First-principles data

Calculations on an O atom (bonded to 2 In and 1 Zn; 1.60 Å from the defect) at interstitial H (charge +1; as a hydroxyl; nearest metals Zn at 2.4 Å, In at 2.5 Å, In at 2.7 Å, In at 2.7 Å and Zn at 3.6 Å) in underdense amorphous InGaZnO4 of density 5.24 g/cm³ with HSE06 on r2SCAN geometries (remark: such values missed their lab check; a learned potential made the glass) yield a ¹⁷O C_Q of 4.45 MHz.